DFT results

SiC (P63mc), Sc substituting for Si at the (0001) stacking fault, (4,1) in Zhdanov notation,, 4H polytype, Zhdanov notation read towards the Si face, charge state -1 by PBEsol on rescaled r2SCAN geometries (VASP) (remark: not checked against measurements; uncertain by about 0.005 eV from the potential step across the fault) -> energy change on moving the guest from a bulk cubic site on its lower-energy side of the polar fault to the site nearest the fault plane (negative if bound) 0.184 eV, energy change on moving the guest from a bulk cubic site on its lower-energy side of the polar fault to the lowest-energy site near the fault (negative if bound) 0.090 eV
Ru (Fm-3m), substitutional Sn on the Ru site at the (111) intrinsic stacking fault by RPBE on rescaled r2SCAN geometries (VASP) (remark: not checked against measurements; the reference site may not be converged) -> segregation energy at the site closest to the fault plane (negative = bound) 0.734 eV, E_seg at the most stable site near the fault, negative for binding -0.069 eV